With GGA-PBEsol, we obtain for La3Co3Sb (No. 176) an atomic volume of 23.0 Å³ per atom.

With BEEF-vdW, we obtain for Ba3LaO4(010) surface (No. 12) (film 7.5 angstroms in thickness) (remark: doubtful: it includes the strain energy of another functional's geometry) a specific surface energy of 0.63 J/m^2.

Calculations on Li substituting for Cd in Mg2CdHgSe4 (P3m1) (1 in 4) with HSE (remark: doubtful) yield a total spin moment ms of the cell of 0.000 μ_B and a largest atomic spin magnetic moment of 0.000 μ_B.

With RS-DDH, we obtain for indium replacing silicon in BaSr2MgSi2O8 (No. 164) (1/6 substitution) a calculated HOMO-LUMO gap of 3.572 eV, a total spin moment ms of the cell of 1 μ_B and a largest atomic spin magnetic moment of 0.562 μ_B.